rhombohedral SnS2 (R-3m, No. 166) by HSE12s -> computed minimum direct band gap 2.621 eV; vs expt.: SnS2 (CdI2 type (C6), P-3m1): smallest direct gap = 2.88 eV (direct transition, optical absorption)
tetragonal BiPd5Mg4 (P4/mmm, No. 123), (101) slab, 9.5 Å thick film by DFT (LDA) -> work function φ 3.71 eV
hexagonal LuCsTe2 (P63/mmc, No. 194), (11-20) slab, 8.8 Å thick film by DFT-PBEsol -> electron affinity χ 2.58 eV
rhombohedral LaNa3Cl6 (R-3, No. 148), (11-20) slab, 14.0 Å thick film by HISS -> computed minimum direct band gap 6.421 eV